First-principles data

[DFT-HSE06] Ta2Ca4O9 (P-3c1, #165): computed energy band gap = 6.28 eV